Simulation summary

hexagonal Ba3(BO3)P [P63/mmc, #194], mobile holes (h⁺) by r2SCAN + spin-orbit coupling -> Seebeck coefficient S at T = 300 K and doping concentration 1e+18 cm⁻³ 645 μV/K, Seebeck coefficient S at T = 300 K and doping concentration 1e+19 cm⁻³ 447 μV/K, Seebeck coefficient S at T = 300 K and doping concentration 1e+20 cm⁻³ 248 μV/K, Seebeck coefficient S at T = 300 K and doping concentration 1e+21 cm⁻³ 57 μV/K
cubic Ir3Sn7 [Im-3m, #229] by DFT-r2SCAN -> pressure coefficient of the highest-frequency mode 3.0 cm-1/GPa, mode Grüneisen parameter of the highest-frequency phonon 1.70, minimum of −∂ln ωi/∂ln V over modes with ωi ≥ 50 cm-1 0.9, bulk modulus of elasticity 128 GPa
half-Heusler ScPdSb [F-43m, #216] by DFT-r2SCAN -> Kurtz–Perry effective second-harmonic generation coefficient dKP 183 pm/V, d_max for E(2ω) ∥ E(ω) 250 pm/V, optical refractive index 4.026, Miller's delta 0.052 pm/V
gamma-zinc phosphate [P21/c, #14], n-type carriers by HSE06 + spin-orbit coupling -> Seebeck coefficient S at T = 600 K and doping concentration 1e+18 cm⁻³ -480 μV/K, Seebeck coefficient S at T = 600 K and doping concentration 1e+19 cm⁻³ -284 μV/K, Seebeck coefficient S at T = 600 K and doping concentration 1e+20 cm⁻³ -113 μV/K
tetragonal BeCN2 [I-4m2, #119], mobile holes (h⁺) by r2SCAN + spin-orbit coupling -> Seebeck coefficient S at T = 900 K and doping concentration 1e+18 cm⁻³ 747 μV/K, Seebeck coefficient S at T = 900 K and doping concentration 1e+19 cm⁻³ 549 μV/K, Seebeck coefficient S at T = 900 K and doping concentration 1e+20 cm⁻³ 351 μV/K, Seebeck coefficient S at T = 900 K and doping concentration 1e+21 cm⁻³ 165 μV/K
Ba3MgTa2O9 [P-3m1] by DFT-r2SCAN -> rms vibrational amplitude of oxygen in the c direction at 298 K 0.081 Å, rms displacement of O perpendicular to c at 298 K 0.081 Å
monoclinic PtSeS [P21/m, #11] by r2SCAN and r2SCAN+rVV10 -> static k value 19
Ca3Cr3N5 [P-1], at 600 K by DFT-r2SCAN -> 3rd-order/2nd-order force ratio in percent for thermal displacements with classical statistics 25, 4ph percentage of the scattering rate of heat-carrying modes 14, coherence contribution to lattice thermal conductivity in percent 39
monoclinic Sc3IrC4 [C2/m, #12] by r2SCAN + spin-orbit coupling (remark: The undoped crystal's own electrons and holes change the coefficient by 10 μV/K or more up to 10²¹ per cm³ at 300 K, up to 10²¹ at 600 K and up to 10²¹ at 900 K, and the second set's often at heavier doping and lower temperature too. Those values hang on the overlap, and on giving electrons and holes the same relaxation time. r2SCAN can close a real gap) -> intrinsic S at T = 300 K along the principal axis with the smallest σ 37 μV/K, intrinsic S at T = 600 K along the principal axis with the smallest σ 35 μV/K, intrinsic S at T = 900 K along the principal axis with the smallest σ 35 μV/K
orthorhombic SrNi2Fe(PO4)3 [Imma, #74] by r2SCAN+U -> single-axis rms displacement u_rms (Sr, 0 K) 0.042 Å, single-axis rms displacement u_rms (Ni, 0 K) 0.040 Å, single-axis rms displacement u_rms (Fe, 0 K) 0.038 Å, single-axis rms displacement u_rms (P, 0 K) 0.038 Å, single-axis rms displacement u_rms (O, 0 K) 0.055 Å
orthorhombic Zn2SnGeN4 [Pmn21, #31] by DFT-r2SCAN -> optical dielectric constant 6.29, ionic permittivity 4.80, optical refractive index 2.51, birefringence 0.071, electronic zero-frequency reflectivity R(0) 0.185, electronic polarizability 15.0 Å³ per formula unit
monoclinic C14H16N14Zn [C2/m, #12], mobile holes (h⁺) by r2SCAN + spin-orbit coupling (remark: The holes are so heavy that they may hop rather than move in bands, which the calculation assumes) -> peak relaxation-time-normalized power factor at 300 K 4.5 ×10¹⁰ W/(m K² s), peak relaxation-time-normalized power factor at 600 K 3.6 ×10¹⁰ W/(m K² s), peak relaxation-time-normalized power factor at 900 K 3.0 ×10¹⁰ W/(m K² s)
rhombohedral ScInO3 [R-3, #148], calculated at 600 K by DFT-r2SCAN -> 3rd-order/2nd-order force ratio in percent for thermal displacements with classical statistics 22, 4ph percentage of the scattering rate of heat-carrying modes 7, coherence contribution to lattice thermal conductivity in percent 10
monoclinic SnV3O9 [Cc, #9] by r2SCAN+U and HSE06 -> largest thickness-shear coupling k² 0.3 %, thin-film piezo coefficient e31f (max.) 0.09 C/m², largest piezoelectric energy harvesting (PEH) figure of merit 0.1 GPa
orthorhombic Na2Te2O7 [Imma, #74], mobile holes (h⁺) by r2SCAN + spin-orbit coupling (remark: The holes are so heavy that they may hop rather than move in bands, which the calculation assumes) -> Seebeck coefficient S at T = 600 K and doping concentration 1e+18 cm⁻³ 793 μV/K, Seebeck coefficient S at T = 600 K and doping concentration 1e+19 cm⁻³ 594 μV/K, Seebeck coefficient S at T = 600 K and doping concentration 1e+20 cm⁻³ 396 μV/K, Seebeck coefficient S at T = 600 K and doping concentration 1e+21 cm⁻³ 194 μV/K
triclinic Nd2MoO4(SeO3)2 [P-1, #2] by DFT-r2SCAN -> Se a-axis RMS displacement at 298 K 0.075 Å, square root of the b-axis mean-square displacement of Se at 298 K 0.080 Å, rms vibrational amplitude of selenium in the c direction at 298 K 0.080 Å, O a-axis RMS displacement at 298 K 0.104 Å, square root of the b-axis mean-square displacement of O at 298 K 0.103 Å, rms vibrational amplitude of oxygen in the c direction at 298 K 0.106 Å